First-principles data

DFT-HSE06 predicts that tetragonal ScPt<sub>5</sub>Sb [P4/mmm, no. 123] (ε = +3.6% along [100], all other strain components zero) has a computed electronic band gap of 0.0 eV.
EAM (force field) gives cubic AgCu<sub>7</sub> [Fm-3m, no. 225] a Hill shear modulus of 20.91 GPa, an isotropic Young's modulus in the Voigt–Reuss–Hill (VRH) scheme of 59.07 GPa, an elastic modulus C<sub>11</sub> of 121.5 GPa, an elastic modulus C<sub>12</sub> of 108.6 GPa, an elastic modulus C<sub>44</sub> of 43.50 GPa and a Poisson's ratio (Voigt–Reuss–Hill average) of 0.413.
HSEsol predicts that orthorhombic Ca<sub>2</sub>Ga<sub>2</sub>O<sub>5</sub> [Ima2, no. 46] (-2% biaxial strain parallel to (001)) has a computed lowest direct bandgap of 4.192 eV.
DFT-PBEsol gives orthorhombic PdAu<sub>5</sub>Ni<sub>4</sub> [Cmmm, no. 65] a bulk modulus B<sub>0</sub> of 191 GPa.
TASK gives trigonal ZrGe<sub>2</sub>O<sub>6</sub> [P-31m, no. 162] a hole effective mass (harmonic mean over directions) of 1.964 mₑ.
DFT-r2SCAN predicts that Sr2Ni6Sn [C2/m] has a shortest Ni nearest-neighbour distance of 2.350 Å and a longest center-to-vertex distance in the Ni coordination polyhedron of 3.022 Å.
SCAN+rVV10 predicts that beta-lead dioxide [P4<sub>2</sub>/mnm, no. 136] (+1% biaxial strain parallel to (001)) has a reflectance at 589 nm of 19.72 %, a n(589 nm) of 2.423, a k (589 nm) of 0.597, a n(193 nm) of 1.764 and a k (193 nm) of 0.819. Measurements on unstrained PbO2 (P42/mnm) find a refractive index of 2.3 (at 589 nm).
HSE06+D3 gives monoclinic C<sub>24</sub>H<sub>16</sub>S<sub>2</sub> [P2<sub>1</sub>/c, no. 14] (under 1 GPa) a computed lowest direct bandgap of 2.531 eV.
DFT-PBEsol gives an atomically thin sheet of MoReS<sub>4</sub> an electronic DOS in a window of about ±0.2 eV centered on the Fermi energy of 0.497 states/eV per atom.
GW (G0W0 from r2SCAN) predicts that triclinic C<sub>5</sub>H<sub>4</sub>P<sub>2</sub>O<sub>3</sub>Se<sub>2</sub> [P-1, no. 2] (under 2 GPa) has a computed electronic band gap of 3.1 eV.
DFT-HSE06 predicts that Rb2LiNiF6 [Fm-3m] (spins alternating (001) planes) has a magnetic moment per atom of 0.0 μ_B/atom.
HSE12s predicts that trigonal PbMg<sub>2</sub>Cl<sub>6</sub> [P-31m, no. 162] (shear strain of +2.25% between the [1-100] and [11-20] directions) has a lowest photon energy hν with α ≥ 10 μm⁻¹ of 5.328 eV, a reflectance at 589 nm of 9.282 %, a n(589 nm) of 1.876, a k (589 nm) of 0.000, a n(193 nm) of 2.506 and a k (193 nm) of 0.868.
DFT (LDA) predicts that Sr2RuSe4 [I4/mmm] has an average volume per atom of 25 A^3/atom.
SCAN+rVV10 gives PdPt5Ge3 [Amm2] an electronic DOS in a window of about ±0.2 eV centered on the Fermi energy of 0.200 states/eV per atom.
SCAN+rVV10 predicts that PdNi4Cu4In3 [P3m1] (at 3 GPa) has an electronic DOS in a window of about ±0.4 eV centered on the Fermi energy of 0.497 states/eV per atom.
HSE06+D3(BJ) gives hexagonal BiTeF [P6<sub>3</sub>mc, no. 186] a computed electronic band gap of 1.4 eV.
DFT-PBEsol predicts that NiPdSn2 [P21/m] has a computed electronic band gap of 0.0 eV.
MACE-MPA-0 (machine-learned potential) predicts that monoclinic BeZnTe<sub>2</sub> [Pm, no. 6] (Pm ordered phase, 58% dissimilar pairs) has an E<sub>form</sub> of -0.4 eV/atom.
DFT-HSE06 gives AuCu2In2 [I4mm] an average volume per atom of 18 A^3/atom.
SCAN gives monoclinic InAl<sub>2</sub>P<sub>3</sub> [C2/m, no. 12] (under 1.5 GPa) (remark: doubtful) a hole effective mass (harmonic mean over directions) of 0.364 mₑ.
PET-OMat-S (machine-learned potential) predicts that cubic NpN<sub>2</sub> [Fm-3m, no. 225] has a longitudinal acoustic velocity (polycrystalline average) of 5.243 km s⁻¹, an isotropic aggregate V<sub>S</sub> of 2.598 km s⁻¹ and a Debye temperature (elastic) of 380.2 K.
DFT-HSE06 predicts that rhombohedral Zr<sub>2</sub>Ti<sub>2</sub>C<sub>3</sub>N [R-3m, no. 166] (remark: doubtful: it includes the strain energy of another functional's geometry) has an E<sub>form</sub> of -1.2 eV/atom.
DFT-PBEsol gives Ni7Cu2 [C2/m] an electronic DOS in a window of about ±0.2 eV centered on the Fermi energy of 1.489 states/eV per atom, an electron spin polarization in an energy window around E<sub>F</sub> of -71.07 % and a maximum spin magnetic moment on a single atom of 0.544 μ_B.
MACE-MPA-0 (machine-learned potential) predicts that hexagonal PtAu<sub>5</sub> [P-62m, no. 189] has an average volume per atom of 18 A^3/atom.
DFT-r2SCAN predicts that orthorhombic Sr<sub>4</sub>Ni<sub>3</sub>As [Pmm2, no. 25] (same cell size and shape as Sr<sub>4</sub>Ni<sub>3</sub>P) has an electronic DOS in a window of about ±0.2 eV centered on the Fermi energy of 0.550 states/eV per atom.
DFT-PBEsol gives monoclinic Fe<sub>5</sub>CoNi [Cm, no. 8] an electronic DOS in a window of about ±0.2 eV centered on the Fermi energy of 0.910 states/eV per atom, an electron spin polarization in an energy window around E<sub>F</sub> of -48.46 % and a maximum spin magnetic moment on a single atom of 2.567 μ_B.
DFT-r2SCAN predicts that TlSbTe2 [R3m] has a bulk modulus B<sub>0</sub> of 30 GPa.
DFT-PBEsol gives tetragonal V<sub>5</sub>CrFe<sub>4</sub> [P4/mmm, no. 123] an E<sub>form</sub> of -0.2 eV/atom.
DFT-HSE06 predicts that tetragonal Y<sub>5</sub>NiTe<sub>4</sub> [I4/m, no. 87] has an electronic DOS in a window of about ±0.2 eV centered on the Fermi energy of 0.678 states/eV per atom.
DFT-PBEsol gives monoclinic HgZnSSe [Cm, no. 8] an E<sub>form</sub> of -0.5 eV/atom.
DFT-PBEsol predicts that rhombohedral Ag<sub>2</sub>HfSO<sub>6</sub> [R3, no. 146] has a CBM effective mass of 0.38 mₑ.
DFT-HSE06 predicts that monoclinic Rb<sub>2</sub>SrCaAsP [Pm, no. 6] (uniaxial strain ∥ [100]: +1.5%) has a computed electronic band gap of 1.8 eV.